crystal & space group & theory & remark & highest Γ-point phonon frequency [cm⁻¹] \\
\hline
HfSe6SnZr & R3 & r2SCAN+rVV10 & without LO-TO splitting & 240 \\